Calculated properties

Formula	Case	Theory	Remark	Quadrupole coupling C_Q of ⁷¹Ga [MHz]	Field-gradient asymmetry η
InGaZnO₄ in a low-density amorphous state at 5.24 g/cm³	Ga atom (bonded to 4 O at 1.80 to 1.87 Å), pristine, quenched model 1	r2SCAN	such values missed their lab check; a learned potential made the glass	-14.0	0.54